Simulation summary

According to GW (G0W0@r2SCAN), KAu2PSe4 in I222 (at 3 GPa) has a theoretical direct gap Eg,dir of 1.377 eV.